{"compound": "HfSn(001)", "space_group": "#198", "system": "11.2 Å film", "method": "DFT (PBEsol)", "WF [eV]": 3.92}
{"compound": "Ag₂Si₂Sr(100)", "space_group": "#139", "system": "4.3 Å film", "method": "DFT (PBEsol)", "WF [eV]": 3.33}
{"compound": "ReTa(100)", "space_group": "#65", "system": "6.3 Å film", "method": "DFT-LDA", "WF [eV]": 4.32}
{"compound": "AlCuTi₂(110)", "space_group": "#47", "system": "6.9 Å film", "method": "DFT (r2SCAN)", "WF [eV]": 4.32}
{"compound": "C₂NbTa(010)", "space_group": "#12", "system": "4.7 Å film", "method": "DFT (r2SCAN)", "WF [eV]": 4.04}
{"compound": "alpha-zirconium monosilicide(100)", "space_group": "#62", "system": "3.5 Å film", "method": "optB88-vdW", "WF [eV]": 3.41}
{"compound": "MoNiP₂(112̄0)", "space_group": "#194", "system": "6.6 Å film", "method": "DFT (PBEsol)", "WF [eV]": 4.86}
{"compound": "LaPd₂Sb₂(100)", "space_group": "#129", "system": "4.7 Å film", "method": "DFT (PBE)", "WF [eV]": 4.23}
{"compound": "NbTiO4", "space_group": "Cmmm", "system": "(100) surface, 6.7 Å film", "method": "DFT (PBE)", "WF [eV]": 4.65}
{"compound": "Ru₂VY(110)", "space_group": "#123", "system": "6.5 Å film", "method": "DFT (PBE)", "WF [eV]": 3.69}
{"compound": "Pd₃Pt₂(110)", "space_group": "#71", "system": "9.1 Å film", "method": "DFT (PBEsol)", "WF [eV]": 5.54}
{"compound": "IrSn4", "space_group": "Ccce", "system": "(110) surface, 11.3 Å film", "method": "DFT (PBE)", "WF [eV]": 4.13}
{"compound": "AlCHfNb(112̄0)", "space_group": "#164", "system": "8.0 Å film", "method": "DFT (PBE)", "WF [eV]": 3.35}
{"compound": "CuNi(112̄0)", "space_group": "#187", "system": "7.4 Å film", "method": "DFT (PBEsol)", "WF [eV]": 4.59}
{"compound": "NNbTa(100)", "space_group": "#129", "system": "6.2 Å film", "method": "DFT-LDA", "WF [eV]": 3.92}
{"compound": "NiAs2", "system": "(111) film, about 10 Å thick, with Bi for the outermost As", "method": "DFT (PBEsol)", "WF [eV]": 4.03}
{"compound": "S₃Sb₄Te₃", "system": "bromine replacing sulfur (Br_S) (5-fold site) in a sheet, 1 in 6", "method": "DFT (PBEsol)", "remark": "doubtful", "WF [eV]": 4.24}
{"compound": "AuCu₃Sn₄(101̄0)", "space_group": "#164", "system": "3.6 Å film", "method": "DFT (PBEsol)", "WF [eV]": 4.38}
{"compound": "SbSe₂Te₂Ti", "space_group": "#6", "system": "isolated sheet, 2 layers", "method": "DFT (PBE)", "WF [eV]": 5.11}
{"compound": "B₈MnV(110)", "space_group": "#10", "system": "7.4 Å film", "method": "DFT (PBE)", "remark": "doubtful", "WF [eV]": 4.90}
{"compound": "CGe₃Si₂(100)", "space_group": "#44", "system": "7.3 Å film", "method": "PW91", "WF [eV]": 4.72}
{"compound": "CoMn₂Ni(110)", "space_group": "#123", "system": "6.1 Å film", "method": "PW91", "WF [eV]": 4.42}
{"compound": "Mn2NiZn", "space_group": "P4/mmm", "system": "(110) surface, 6.1 Å film", "method": "DFT (PBEsol)", "WF [eV]": 4.61}
{"compound": "N₂NbTa(112̄0)", "space_group": "#187", "system": "8.9 Å film", "method": "DFT (PBEsol)", "WF [eV]": 3.93}
{"compound": "InBi (indium monobismuthide)", "system": "slab cut parallel to the (100) plane, about 10 Å thick, with P for the outermost Bi", "method": "DFT (PBE)", "WF [eV]": 4.35}
{"compound": "As₂PtZn(112̄0)", "space_group": "#160", "system": "6.0 Å film", "method": "DFT (PBE)", "WF [eV]": 4.86}
{"compound": "rock salt columbium carbide(001)", "space_group": "#225", "system": "17.8 Å film", "method": "DFT (PBE)", "WF [eV]": 3.66, "lab value": "NbC (Fm-3m): work function = 3.8 eV"}
{"compound": "B20 GeRu(001)", "space_group": "#198", "system": "4.8 Å film", "method": "DFT (PBE)", "WF [eV]": 4.70}
{"compound": "Al₆Co(001)", "space_group": "#12", "system": "12.7 Å film", "method": "DFT (PBE)", "WF [eV]": 4.03}
{"compound": "MoW₂(001)", "space_group": "#139", "system": "18.9 Å film", "method": "WC", "WF [eV]": 4.18}
{"compound": "In (indium metal)", "space_group": "#194", "system": "(0001) face, 13.8 Å film", "method": "revPBE", "WF [eV]": 3.71, "lab value": "In (tetragonal, I4/mmm): work function = 4.12 eV"}
{"compound": "L10 CoPt", "space_group": "P4/mmm", "system": "(110) surface, 11.4 Å film", "method": "DFT (PBEsol)", "WF [eV]": 5.20}